First-principles data

| Compound | Space group | Case | Method | Height of the impurity acceptor level above the valence-band edge [eV] | Energy separation between the deepest defect level and the nearest band edge [eV] |
|---|---|---|---|---|---|
| thorium tin chloride (ThSnCl6) | P-6 | S_Cl defect | r2SCAN+rVV10, against HSE06's band edges | 0.96 | 0.96 |
| zinc beryllium sulfide (ZnBeS2) | R3m | P_S defect | r2SCAN+rVV10, against HSE06's band edges | 0.96 | 0.96 |
| Cs3Bi2Cl9 (cesium nonachlorodibismuthate) | R3m | S_Cl defect | r2SCAN+rVV10, against HSE06's band edges | 1.75 | 1.75 |